First-principles data

Within ωB97M-V/SMD//B3LYP-D4 with no outer waters, GaF3(OH)(H2O)2⁻ (aq) (singlet octahedral complex) is found to have a lowest Ga–F bond order (Wiberg) of 0.48, a highest Wiberg bond index (WBI) between Ga and F of 0.49, a Wiberg index W_Ga–OH of 0.59, a smallest WBI between Ga and a coordinated water molecule of 0.24 and a maximum Ga–OH₂ Wiberg bond index of 0.26.